{"compound": "Zr4InN2S", "space_group": "P-6m2", "system": "on the lattice of Zr4InC2S", "method": "DFT (r2SCAN)", "mean nearest-neighbour distance [Å]": 2.460, "average of the 6 shortest interatomic distances from the N site [Å]": 2.306}
{"compound": "FrCs2I3Br6", "space_group": "C2/m", "system": "on the lattice of FrCs2I3Cl6", "method": "DFT (r2SCAN)", "mean nearest-neighbour distance [Å]": 2.906, "first-shell ⟨d⟩ at the Br site [Å]": 2.692}
{"compound": "CaPtZn2", "space_group": "P4/mmm, No. 123", "method": "DFT (r2SCAN)", "density [g/cm³]": 8.483, "mean nearest-neighbour distance [Å]": 2.853, "a-axis lattice constant [Å]": 4.034, "c [Å]": 4.401, "average of the 12 shortest interatomic distances from the Zn site [Å]": 2.941}
{"compound": "HfIr2Zn", "space_group": "Fm-3m, No. 225", "method": "DFT (r2SCAN)", "room-temperature resistivity [uOhm cm]": 9}